Calculated properties

Within rev-vdW-DF2, a 2D slab of ordered Sn₀.₅Ge₀.₅Se is found to have a mean distance to the nearest neighbour of 2.617 Å, a height between the outermost atoms of 8.424 Å and a shortest distance from Sn to its first shell of neighbours of 2.746 Å.
Within DFT-PBEsol, ordered Sc₀.₅In₀.₅N (space group C2/m) ((001)-plane biaxial strain: +1%) is found to have an electron effective mass of 0.45 m_e.
Within MACE-MPA-0 (machine-learned potential), LaYCu₂Sb₄ (space group P4mm) is found to have an elastic constant C11 of 115.3 GPa, an elastic constant C12 of 47.52 GPa, an elastic constant C13 of 49.85 GPa, an elastic constant C33 of 96.61 GPa and an elastic constant C44 of -16.85 GPa.
ordered W₀.₅Mo₀.₅N (space group Pmm2) was studied in DFT-PBE, where its lattice constant a equals 2.872 Å, its lattice constant b equals 2.881 Å, its lattice constant c equals 4.980 Å, its density equals 12.41 g/cm³, its mean distance to the nearest neighbour equals 2.179 Å and its shortest distance from Mo to its first shell of neighbours equals 2.193 Å.